Calculated properties

When Pt_Ta in a-TaC (mean across local environments, one per site) is calculated with r2SCAN (remark: not checked against measurements; a learned potential made the glass; other atoms move most in some hops; some hops don't start from their lowest state; sites were chosen for an easy hop of the host's atom), the migration energy for exchange with a neighbouring Ta vacancy is 0.53 eV.

We ran PBEsol on r²SCAN geometries on P on Ta's site in amorphous Ni50Ta50 (mean over sites) (remark: not checked against measurements; a learned potential made the glass; only 2 sites gave a value; sites were chosen for an easy hop of the host's atom) and found that its migration energy for exchange with a neighbouring Ta vacancy is 0.80 eV.

When Ru_Ta in a-Ru50Ta50 (mean across local environments, one per site) is calculated with RPBE on r²SCAN geometries (remark: not checked against measurements; a learned potential made the glass; only 1 site gave a value; sites were chosen for an easy hop of the host's atom), the migration energy for exchange with a neighbouring Ta vacancy is 1.32 eV.

We ran RPBE on r²SCAN geometries on P_Ta in a-Ta50C25N25 (mean across local environments, one per site) (remark: not checked against measurements; a learned potential made the glass; sites were chosen for an easy hop of the host's atom) and found that its migration energy for exchange with a neighbouring Ta vacancy is 0.99 eV.

When V on Ta's site in amorphous TaC (mean over sites) is calculated with RPBE on r²SCAN geometries (remark: not checked against measurements; a learned potential made the glass; sites were chosen for an easy hop of the host's atom), the migration energy for exchange with a neighbouring Ta vacancy is 1.04 eV.

When B_Ta in a-Ni50Ta50 (mean across local environments, one per site) is calculated with RPBE on r²SCAN geometries (remark: not checked against measurements; a learned potential made the glass; only 1 site gave a value; sites were chosen for an easy hop of the host's atom), the migration energy for exchange with a neighbouring Ta vacancy is 0.80 eV.